Computed values

formula & space group & case & method & remark & result \\
\hline
trigonal Ge2PtS4Se2 & No. 164 & - & r²SCAN+rVV10 & doubtful: it includes the strain energy of another functional's geometry & formation energy -0.3 eV/atom \\
orthorhombic InAl3P2As2 & No. 25 & under biaxial strain of -1.5% in the (010) plane & PBEsol & without LO-TO splitting & highest zone-center phonon 432 cm-1 \\
orthorhombic W2ReO9 & No. 65 & [100] axis strained uniaxially by +0.75% & LDA & - & volume 13 Å³/atom \\
InGaAl2P4 & Cm & - & PBE & - & formation energy -0.5 eV/atom \\